Formula & Symmetry & Case & Functional & Remark & net magnetic moment of the simulation cell (spin only) [μB] & max. atomic spin moment m_s [μB] \\
\hline
BN & F-43m & Zn substituting for B, 1 in 27 & HSE06 & doubtful & 0.250 & 0.027 \\